crystal; case; functional; remark; result
amorphous Ga2O3; "Ga atom (with a share of the trapped electrons; neighbours O at 1.91, 1.93 and 2.10 Å; nearest metal Ga at 2.48 Å; 3.69 Å from the defect) at interstitial H (charge -1; as a hydroxyl; nearest metals Ga at 2.4 Å, Ga at 2.7 Å, Ga at 3.6 Å, Ga at 3.7 Å and Ga at 3.7 Å)"; r2SCAN; "such values missed their lab check; a learned potential made the glass; metals trap two of the electrons, and in HSE06 such forms are almost never as stable as charge +1"; "⁷¹Ga NMR quadrupolar coupling parameter C_Q -35.6 MHz; asymmetry ηQ of the quadrupole coupling tensor 0.45"
low-density a-InGaZnO4 model with ρ = 5.24 g·cm⁻³; "Ga atom (bonded to 4 O; 3.37 Å from the defect) at an O vacancy (charge +2; the missing O was bonded to 1 In, 1 Ga and 1 Zn; nearest metals In at 2.3 Å, Zn at 2.4 Å, Ga at 2.8 Å, In at 3.1 Å and Ga at 3.4 Å)"; HSE06 on r2SCAN geometries; "such values missed their lab check; a learned potential made the glass"; ⁷¹Ga NMR quadrupolar coupling parameter C_Q 18.4 MHz
a-InGaZnO (In:Ga:Zn = 1:3:2); "Ga atom (bonded to 4 O; 3.56 Å from the defect) (the lower in coupling of 2 such) at an O vacancy holding one H (charge -1; as H on metal; the missing O was bonded to 3 Ga; nearest metals Ga at 1.6 Å, Ga at 1.8 Å, Ga at 2.1 Å, Ga at 3.4 Å and Ga at 3.6 Å)"; LAK on r2SCAN geometries; "such values missed their lab check; a learned potential made the glass; metals trap two of the electrons, and in HSE06 such forms are almost never as stable as charge +1"; ⁷¹Ga NMR quadrupolar coupling parameter C_Q 14.9 MHz
a-InGaZnO (In:Ga:Zn = 3:1:2); "Ga atom (bonded to 5 O; to 4 O without the defect; 3.56 Å from the defect) at interstitial H (charge -1; as H on metal; nearest metals Zn at 1.8 Å, In at 1.9 Å, Zn at 2.5 Å, In at 2.7 Å and Ga at 3.3 Å)"; r2SCAN; "such values missed their lab check; a learned potential made the glass; usually not the lowest form at this charge; includes a lasting rearrangement of the glass"; "⁷¹Ga NMR quadrupolar coupling parameter C_Q 15.1 MHz; asymmetry ηQ of the quadrupole coupling tensor 0.56"
a-InGaZnO (In:Ga:Zn = 1:1:2); "Ga atom (bonded to 4 O; 2.25 Å from the defect) at interstitial H (charge -1; as a hydroxyl; nearest metals Ga at 2.3 Å, Zn at 2.4 Å, Zn at 2.5 Å, Ga at 2.6 Å and In at 2.8 Å)"; LAK on r2SCAN geometries; "such values missed their lab check; a learned potential made the glass; metals trap two of the electrons, and in HSE06 such forms are almost never as stable as charge +1; includes a lasting rearrangement of the glass"; ⁷¹Ga NMR quadrupolar coupling parameter C_Q -17.5 MHz
a-InGaZnO (In:Ga:Zn = 1:3:6); "Ga atom (bonded to 4 O; 3.63 Å from the defect) at an O vacancy holding two H (charge +2; as one H on metal and a hydroxyl; the missing O was bonded to 1 Ga and 3 Zn; nearest metals Ga at 1.8 Å, Zn at 2.1 Å, Zn at 2.3 Å, Zn at 2.8 Å and Zn at 3.3 Å)"; HSE06 on r2SCAN geometries; "such values missed their lab check; a learned potential made the glass; the structure isn't a minimum in HSE06"; ⁷¹Ga NMR quadrupolar coupling parameter C_Q 17.3 MHz
amorphous In-Ga oxide (In:Ga = 1:5); "Ga atom (neighbours O at 1.92, 1.98, 1.99 and 2.02 Å; H at 1.61 Å; nearest metal Ga at 2.90 Å; 1.61 Å from the defect) at an O vacancy holding one H (charge -1; as H on metal; the missing O was bonded to 3 Ga; nearest metals Ga at 1.9 Å, Ga at 2.0 Å, Ga at 2.6 Å, Ga at 3.2 Å and Ga at 3.4 Å)"; LAK on r2SCAN geometries; "such values missed their lab check; a learned potential made the glass; metals trap two of the electrons, and in HSE06 such forms are almost never as stable as charge +1; the sign means little, as η is near 1"; "⁷¹Ga NMR quadrupolar coupling parameter C_Q 22.6 MHz; asymmetry ηQ of the quadrupole coupling tensor 0.94"
amorphous Ga-Zn-O with Ga:Zn = 5:1; "Ga atom (bonded to 5 O; to 6 O without the defect; 2.12 Å from the defect) at an O vacancy (charge +2; the missing O was bonded to 3 Ga and 1 Zn; nearest metals Ga at 2.1 Å, Ga at 2.3 Å, Ga at 2.8 Å, Zn at 2.9 Å and Ga at 3.1 Å)"; LAK on r2SCAN geometries; "such values missed their lab check; a learned potential made the glass; includes a lasting rearrangement of the glass"; ⁷¹Ga NMR quadrupolar coupling parameter C_Q 21.2 MHz
a-InGaZnO (In:Ga:Zn = 1:4:1); "Ga atom (neighbours O at 1.83, 1.86, 1.88 and 1.91 Å; nearest metal Ga at 2.99 Å; 3.99 Å from the defect) at an O vacancy (charge +2; the missing O was bonded to 1 In and 2 Ga; nearest metals Ga at 2.6 Å, In at 2.7 Å, Ga at 3.1 Å, Ga at 3.3 Å and Zn at 3.4 Å)"; HSE06 on r2SCAN geometries; "such values missed their lab check; a learned potential made the glass; includes a lasting rearrangement of the glass"; "⁷¹Ga NMR quadrupolar coupling parameter C_Q -9.3 MHz; asymmetry ηQ of the quadrupole coupling tensor 0.88"
a-InGaZnO (In:Ga:Zn = 2:3:1); "Ga atom (bonded to 5 O; 2.93 Å from the defect) at an O vacancy holding two H (charge 0; as two H on metals; the missing O was bonded to 2 In, 1 Ga and 1 Zn; nearest metals In at 1.8 Å, Ga at 2.1 Å, Zn at 2.4 Å, In at 2.4 Å and In at 3.4 Å)"; LAK on r2SCAN geometries; "such values missed their lab check; a learned potential made the glass"; ⁷¹Ga NMR quadrupolar coupling parameter C_Q 12.6 MHz
a-InGaZnO (In:Ga:Zn = 2:2:1); Ga atom (bonded to 4 O at 1.80 to 1.98 Å), defect-free, quenched sample 3; r2SCAN; "such values missed their lab check; a learned potential made the glass"; "⁷¹Ga NMR quadrupolar coupling parameter C_Q 28.0 MHz; asymmetry ηQ of the quadrupole coupling tensor 0.21"
amorphous In-Ga-O with In:Ga = 1:2; "Ga atom (bonded to 6 O; 3.93 Å from the defect) at interstitial H (charge -1; as a hydroxyl; nearest metals Ga at 2.5 Å, In at 2.6 Å, Ga at 2.6 Å, In at 2.8 Å and Ga at 2.9 Å)"; r2SCAN; "such values missed their lab check; a learned potential made the glass; metals trap two of the electrons, and in HSE06 such forms are almost never as stable as charge +1; includes a lasting rearrangement of the glass"; "⁷¹Ga NMR quadrupolar coupling parameter C_Q 9.0 MHz; asymmetry ηQ of the quadrupole coupling tensor 0.48"